threefold-coordinated C atom on a top-layer Si site (three C neighbors, one dangling bond) near the polar 4H-SiC/SiO2 interface in model 4, 0.9 Å into the 4H-SiC from interface 1, the Si face, (0001), of 4H-SiC against SiO2, total charge 0, reaction: among the atoms of C• + NH3, a step that breaks Si-N and forms C-N by LC-ωPBE (remark: one path at one site in one model; a more direct path may be much lower; not checked against measurements) → transition-state energy relative to the isolated neutral dangling bond and gas-phase NH3 1.60 eV
gas-phase ion-pair formation e⁻ + BHMeCl → BHCl⁺ + CH3⁻ + e⁻ by CCSD(T)//ωB97X-D3(BJ) (remark: not checked against measurements) → 0 K thermochemical threshold energy 11.95 eV
wz-GaN with a cation-site Gd concentration of 4.17%, 0 GPa, Ga46Gd2N48 quasirandom supercell, single configuration, one polar domain by DFT-r2SCAN (remark: the same calculation in r2SCAN+rVV10 missed its lab check) → piezoelectric strain constant d33 3.1 pm/V, piezoelectric strain constant d31 -1.6 pm/V, piezoelectric strain constant d15 -3.3 pm/V, thin-film piezoelectric coefficient d33,f along c, substrate-clamped 2.22 pm/V
diamond cubic Si (Fd-3m), interstitial Re, charge 0, spin 1/2, about D2 symmetry, nucleus: Si with 4 Si at 2.32 to 2.39 Å and 1 Re at 2.45 Å, 2.45 Å from the atom with the most spin, mean of 4 alike by DFT-HSE06 (remark: sensitive to the k-mesh; the isotropic part lacks core polarization) → Si-29 contact hyperfine constant -8.90 MHz, anisotropic ²⁹Si hyperfine constant b (A∥ = a + 2b) -9.88 MHz
TiN(111), with a full layer of O in the places of the next N, and H on one O in three, reaction O-H* + SiMe3(NMe2) → O-SiMe3* + HNMe2 (SiMe3(NMe2) = (dimethylamino)trimethylsilane), 0.93 nm² cell, gas at 10 Pa by transition-state theory on r²SCAN+rVV10 (remark: this method missed its lab check on sticking probabilities; a higher saddle may lie on the way) → log10(net TOF / s⁻¹) at 150 °C, without competing reactions -9.2, log10(net TOF / s⁻¹) at 250 °C, without competing reactions -8.1, log10(net TOF / s⁻¹) at 350 °C, without competing reactions -7.5, log10(net TOF / s⁻¹) at 450 °C, without competing reactions -7.0
amorphous In-Ga-Zn oxide (In:Ga:Zn = 3:1:1), O atom (bonded to 1 In, 2 Ga and 1 Zn; 3.78 Å from the defect) at an O vacancy (charge 0; the missing O was bonded to 2 In and 1 Zn; nearest metals In at 1.7 Å, Zn at 1.8 Å, In at 1.9 Å, In at 3.3 Å and Zn at 3.3 Å) by HSE06 on r²SCAN geometries (remark: such values missed their lab check; a learned potential made the glass; it may ionize in a larger cell; includes a lasting rearrangement of the glass) → electric quadrupole coupling constant C_Q of the O-17 nucleus -2.69 MHz
MgSiO3 glass, reaction Si-O + H2O → Si-OH + H-O of one molecule with one Si-O bond, one typical bond, r = 1.62 Å, θ(Si–O–Si) = 122°, nearest neighbors of attacked Si: 4 O, of leaving O: 2 Si by rev-vdW-DF2 on r²SCAN+rVV10 geometries (remark: barely checked against measurements; a learned potential made the glass; other bonds change too; probably about 0.2 eV too low, to judge by coupled cluster on molecules; the search is unsure in glasses with a metal; the highest of 2 saddles; the attacked bond doesn't fully break) → energy of the transition state with respect to the separated reactants (free molecule and glass) 0.81 eV
In2O3 in the amorphous phase, In atom (bonded to 5 O and 1 H; to 6 O without the defect; 2.17 Å from the defect) at an O vacancy holding one H (charge +1; as H on metal; the missing O was bonded to 4 In; nearest metals In at 2.2 Å, In at 2.2 Å, In at 2.4 Å, In at 2.6 Å and In at 3.6 Å) by LAK on r²SCAN geometries (remark: such values missed their lab check, which had only other elements; a learned potential made the glass; includes a lasting rearrangement of the glass) → ¹¹⁵In nuclear quadrupole coupling constant (C_Q) 250 MHz
Cu2O(100) with 5.6 bridging OH per nm² (a model of copper's native oxide), reaction C6H6N* + H2O → aniline + OH* at a full inhibitor layer of aniline (bound by aniline + OH* → C6H6N* + H2O; 4.2 per nm²), 1.43 nm² cell, gas at 10 Pa by transition-state theory on rev-vdW-DF2//r²SCAN+rVV10 (remark: r2SCAN+rVV10 missed its lab check on layers' densities and losses; a higher saddle may lie on the way; an unconfirmed saddle; the top comes before the co-reactant splits; with estimated vibrations) → Arrhenius Ea of the reaction from the adsorbed state at 250 °C 1.33 eV, log10(k/s⁻¹) from the adsorbed state at 250 °C 1.8, decadic logarithm of the reaction probability per incident molecule at 250 °C -11.3
non-polar orthorhombic (Pbcn) HfO2 with Be on 6.25% of the cation sites and compensating vacancies on 3.12% of the O sites, stress-free, one quasi-random Hf30Be2O62 cell by DFT-PBEsol (remark: not checked against measurements) → shortest edge length of the pseudo-cubic unit cell 4.971 Å, length of the middle pseudocubic axis 5.156 Å, longest pseudocubic lattice parameter 5.610 Å
prereaction complex for the ligand exchange AlH(CH3)2(g) + Al(C2H5)3(g) → Al(C2H5)(CH3)2(g) + AlH(C2H5)2(g), spin multiplicity 1 by PBE0-D3(BJ)//ωB97X-D3(BJ) (remark: not checked against measurements) → ΔH(298 K) relative to separated reactants -99.6 kJ/mol
β-Ga2O3 (C2/m), W(Ga) defect, Ga_oct site, charge state +3, n_def = 1 × 10²⁰ cm⁻³, scattering by free carriers not included, isotropic average by r²SCAN + T-matrix and Boltzmann transport (remark: this method missed its lab check on dopants that give free carriers; the defect's scattering is probably a little low; the change in the bonds probably reaches beyond the atoms calculated; probably a little high, from the phonon mesh) → phonon thermal conductivity degradation (T = 300 K) 42 %, Δ(1/κ) at room temperature 39 m K/kW
O at the Σ7 (321)[-111] symmetric tilt grain boundary in bcc Mo, one solute atom per 0.93 nm² by RPBE (remark: only its sign in r2SCAN was checked against measurements) → Rice-Wang embrittlement energy per solute atom, signed negative for embrittlers and positive for cohesion enhancers, solute at its lowest-energy site on either fracture surface -1.98 eV
Ru(0001) with one hcp-bound O atom per four top-layer Ru atoms (2×2 periodicity), Hf atom (bonded to 4 N, and to O of the surface) of intact adsorbed Hf(NMe2)4, surface concentration Γ = 0.99 nm⁻² by PBEsol ΔSCF on r²SCAN+rVV10 geometries (remark: its lab check passed, but had no case like this; its calibration, in a metal, may not carry over; less sure for a transition metal in a compound) → binding energy Eb of the hafnium 4f7/2 level with respect to the Fermi energy after calibration to one experimental line 15.02 eV
isolated neutral Li–Mo atom pair, lowest-lying state found, taken as positive with the positive pole at Mo by scalar-relativistic r²SCAN → permanent dipole moment (PDM) at R = 0.8 Å 2.76 D, permanent dipole moment (PDM) at R = 0.9 Å 2.62 D, permanent dipole moment (PDM) at R = 1 Å 2.35 D, permanent dipole moment (PDM) at R = 1.1 Å 1.22 D, permanent dipole moment (PDM) at R = 1.2 Å 1.00 D, permanent dipole moment (PDM) at R = 1.3 Å 0.74 D
aqueous ligand substitution [Ti(OH)4(H2O)2] + C8H6O4 → [Ti(C8H5O4)(OH)3(H2O)2] + H2O, ligand, in any protonation state: phthalate by r²SCAN-D4/SMD//B3LYP-D4 with 12 explicit outer waters (remark: not checked against measurements, and ωB97M-V/SMD's mean absolute error on binding constants is 1.8 log units) → log10 equilibrium constant (25 °C) 7.6